First-principles data

Within HSE, YPS₄ (I4₁/acd, no. 142) is found to have a calculated Eg of 3.23 eV.